{"formula": "AlIr", "sg": "Pm-3m, cubic", "case": "migration of the N interstitial", "xc": "r2SCAN+rVV10 + harmonic transition-state theory on rescaled r2SCAN geometries and vibrations", "remark": "not checked against measurements; the real crystal is probably full of vacancies, unlike this ideal one; most of the impurity would be trapped at vacancies, so a measured diffusivity would be lower", "common logarithm of the diffusion constant in m² s⁻¹ at 100 °C": -14.4, "common logarithm of the diffusion constant in m² s⁻¹ at 400 °C": -11.0, "common logarithm of the diffusion constant in m² s⁻¹ at 800 °C": -9.4, "apparent activation energy of the diffusion coefficient at 400 °C [eV]": 0.57, "base-10 logarithm of the Arrhenius prefactor for diffusion in m²/s at 400 °C": -6.7}